First-principles data

nickel niobium oxide NiNbO4 in No. 109, (110) face, 9.3 Å thin film by DFT-r2SCAN → surface energy 0.89 J/m²